Crystal & Space group & Case & Method & Remark & Hall carrier density at 295 K from the absolute value of the average Hall coefficient [×10²² cm⁻³] & μ$_{Hall}$/ℓ (T = 295 K, MFP ℓ in nm) [cm² V⁻¹ s⁻¹] \\
\hline
Nb5Ge3 & I4/mcm & r2SCAN structure & PBEsol + Boltzmann transport with a constant mean free path & the same calculation in r2SCAN missed its lab check & 1.33 & 2.20 \\
MgPt5P & P4/mmm & r2SCAN structure & r2SCAN + Boltzmann transport with a constant mean free path & this method missed its lab check & 1.46 & 2.82 \\
Pd5SnSi & P4/mmm & r2SCAN structure & r2SCAN + Boltzmann transport with a constant mean free path & this method missed its lab check; the bands' parts of the mean Hall coefficient nearly cancel, so unequal scattering could change even its sign & 1.57 & 1.36 \\
BaIr2In9 & P6/mmm & r2SCAN structure & PBEsol + Boltzmann transport with a constant mean free path & the same calculation in r2SCAN missed its lab check & 0.604 & 2.39 \\
C15 LuNi$_2$ & - & r2SCAN-relaxed structure & r2SCAN + Boltzmann transport with a constant mean free path & this method missed its lab check; the bands' parts of the mean Hall coefficient nearly cancel, so unequal scattering could change even its sign & 5.44 & 0.747 \\
Cu3Au-type HfIr$_3$ & - & r2SCAN-relaxed structure & PBEsol + Boltzmann transport with a constant mean free path & the same calculation in r2SCAN missed its lab check & 3.71 & 2.12 \\
HfGa & Pbcm & r2SCAN structure, axes c < b < a & HSE06 + Boltzmann transport with a constant mean free path & the same calculation in r2SCAN missed its lab check; so anisotropic that a polycrystal's value can lie far from the mean & 1.72 & 1.17 \\
cubic Laves phase YRh$_2$ & - & r2SCAN-relaxed structure & r2SCAN + SOC + Boltzmann transport with a constant mean free path & the same calculation in r2SCAN missed its lab check & 2.67 & 1.39 \\
orthorhombic Li$_2$Tl & Cmcm & r2SCAN-relaxed structure, a < c < b & HSE06 + Boltzmann transport with a constant mean free path & the same calculation in r2SCAN missed its lab check & 3.42 & 1.24 \\
cubic Ir$_3$Ge$_7$ & Im$\bar{3}$m & r2SCAN-relaxed structure & r2SCAN + Boltzmann transport with a constant mean free path & this method missed its lab check & 0.0478 & 9.58 \\
khatyrkite (copper dialuminide) & - & r2SCAN-relaxed structure & HSE06 + Boltzmann transport with a constant mean free path & the same calculation in r2SCAN missed its lab check & 9.45 & 0.856 \\
KAu5 & P6/mmm & r2SCAN structure & LAK + Boltzmann transport with a constant mean free path & the same calculation in r2SCAN missed its lab check & 2.29 & 1.62 \\
monoclinic Ca$_6$Cu$_2$Sn$_7$ & C2/m & crystal structure from r²SCAN, cell edges b, c, a in order of increasing length & LAK + Boltzmann transport with a constant mean free path & the same calculation in r2SCAN missed its lab check; so anisotropic that a polycrystal's value can lie far from the mean & 0.573 & 3.66 \\
tetragonal Ca$_5$Hg$_3$ & I4/mcm & r2SCAN-relaxed structure & r2SCAN + Boltzmann transport with a constant mean free path & this method missed its lab check; the bands' parts of the mean Hall coefficient nearly cancel, so unequal scattering could change even its sign & 2.80 & 1.01 \\
tetragonal La$_2$H$_5$ & I4$_1$/amd & r2SCAN-relaxed structure & HSE06 + Boltzmann transport with a constant mean free path & the same calculation in r2SCAN missed its lab check; the mean Hall coefficient's sign depends on the scattering that is assumed & 2.04 & 0.677 \\
tetragonal BaPtSi$_3$ & I4mm & r2SCAN-relaxed structure & PBEsol + Boltzmann transport with a constant mean free path & the same calculation in r2SCAN missed its lab check & 3.34 & 1.12 \\